Calculated properties

TM run on Hf3S4Se2, Y dopant on a Hf site (Y_Hf) in a sheet, 1 out of 12 finished: theoretical widest gap near the Fermi level = 1.234 eV, theoretical gap between filled and empty levels = 0.000 eV
r2SCAN-L run on rhombohedral Ta2Ti3C5 [No. 166], neutral Ti monovacancy (V_Ti) (site 2 of 2), 40-atom cell, μ_i = μ_i(pure element) (remark: doubtful: it includes the strain energy of another functional's geometry) finished: formation energy = 7.16 eV
GGA-PBEsol run on monoclinic ordered Ga0.8Al0.2P0.8Sb0.2 [No. 8] finished: formation energy = -0.34 eV per atom
HSE run on rhombohedral HgZn2S3 (11-20) [No. 160], 7.8 Å thick finished: mean distance to the nearest neighbour = 2.322 Å, distance between the film's outermost nuclei = 6.729 Å, shortest distance between two atoms = 2.247 Å
GGA-PBEsol run on Sr2PdCu3Sn4 [P-4m2] finished: density of states within about 0.4 eV of the Fermi level = 0.437 states/eV per atom
r²SCAN run on monoclinic PtNi6Zn2 (100) [No. 12], 3.8 Å thick finished: theoretical band gap = 0.00 eV
HSE run on Cu2CdGeSSe3 [Cm], (010) surface, 4.0 Å film finished: ionization potential = 6.23 eV
GGA-PBEsol run on cubic Nb2VMo (110) [No. 225], 11.2 Å thick finished: work function = 4.63 eV
AM05 run on rhombohedral SrNiSi2 [No. 166], Sb dopant on a Si site (Sb_Si), 1 out of 16 (remark: doubtful: it includes the strain energy of another functional's geometry) finished: substitution energy = 0.72 eV
GGA-PBEsol run on orthorhombic La5Ga2 (110) [No. 72], 14.0 Å thick finished: surface energy = 0.91 J/m²
r²SCAN run on orthorhombic ordered AlP0.5As0.5 (100) [No. 31], 7.9 Å thick finished: electron affinity = 3.76 eV
GGA-PBEsol run on monoclinic ScFe6Ga6 [No. 12], Si dopant on a Ga site (Si_Ga) (site 2 of 3), 1 out of 12 (remark: doubtful: it relaxed to a cell whose proportions differ from the given one's by over 8%) finished: density of states within about 0.4 eV of the Fermi level = 0.581 states/eV per atom, spin polarisation near the Fermi level = -26.72 %, net spin moment of the cell = 20.05 μB, largest spin moment on one atom = 1.833 μB
HSE06+D3(BJ) run on Cu2BrCl3 [Pm] finished: largest spin moment on one atom = 0.627 μB
GGA-PBEsol run on TiCoAl2 [P4/mmm], neutral Al vacancy, 32-atom cell, from the pure elements finished: formation energy = 3.35 eV
HSE run on MgZn4Se4Te [Cm], neutral Se vacancy (site 4 of 4), 30-atom cell finished: theoretical widest gap near the Fermi level = 2.511 eV, theoretical gap between filled and empty levels = 2.511 eV
PET-OMat-S (machine-learned potential) run on PbGe3STe3 [Cm] finished: volume = 28.7 Å³ per atom
GGA-PBEsol run on orthorhombic Mg4La2PdAu [No. 38], Cu dopant on an Au site (Cu_Au), 1 out of 4 finished: substitution energy = 1.42 eV
r²SCAN run on rhombohedral LiYPo2 (11-20) [No. 166], 13.1 Å thick finished: surface energy = 0.54 J/m²
r²SCAN run on rhombohedral Fe2Co2Al (0001) [No. 166], 12.4 Å thick finished: net magnetic moment = 1.67 μB per atom
GGA-PBEsol run on monoclinic Ba2Mg6In [No. 12] finished: shear modulus (Hill average) = 11.70 GPa, Young's modulus (Hill average) = 30.82 GPa, Poisson's ratio (Hill average) = 0.317, longitudinal speed of sound in a polycrystal = 3.605 km/s, transverse speed of sound in a polycrystal = 1.865 km/s, elastic Debye temperature = 201.4 K
HSE run on hexagonal RbScTe2 (11-20) [No. 194], 10.6 Å thick finished: electron affinity = 2.64 eV
DFT-LDA run on tetragonal NiAsO4 [No. 109] (remark: doubtful: it includes the strain energy of another functional's geometry) finished: formation energy = -1.27 eV per atom
r2SCAN+rVV10 run on tetragonal CdSn7O8 [No. 99], Au dopant on a Sn site (Au_Sn) (site 1 of 7), 1 out of 14 (remark: doubtful: the cells may differ in a second way, such as a distortion that only some of them made, so their differences needn't come from the stated change) finished: density of states within about 0.4 eV of the Fermi level = 0.084 states/eV per atom
HSE run on triclinic ordered In0.5Ga0.5BAs2 (010) [No. 1], 9.2 Å thick finished: ionization potential = 5.34 eV